Compound, Case, Method, Integrated spin magnetization in the atom's Voronoi volume [electrons]
monoclinic HfO2, "C–Nb defect pair (C(O)–Nb(Hf)), charge -2, spin 1/2, on the O site with 4 Hf at a mean 2.20 Å, about C1 symmetry, nucleus: Hf with 6 O at 2.06 to 2.27 Å and 1 C at 2.20 Å, 3.43 Å from the atom with the most spin", DD-PBE0 on HSE06 geometries, 0.011